{"formula": "PdCa₂O₃", "sg": "Immm, no. 71", "xc": "derived from r2SCAN, and from the RPA on the lowest face (on RPBE's orbitals, with r2SCAN's relaxation)", "Griffith fracture toughness (RPA) [MPa √m]": 0.59}